{"compound": "Sb in place of one Ti atom 2.2 Å below the TiN(100) surface", "method": "r²SCAN+rVV10 on rescaled rev-vdW-DF2 geometries", "remark": "the same calculation in rev-vdW-DF2 missed its lab check on pure metals; run without spin, though it may be magnetic", "formation energy of substitutional Sb at the Ti site relative to SbH3(g) − 3/2 H2(g) and Ti(s) [eV]": 7.47, "seg. energy (ref. like site at depth 4.2 Å, negative favors this site) [eV]": 0.31}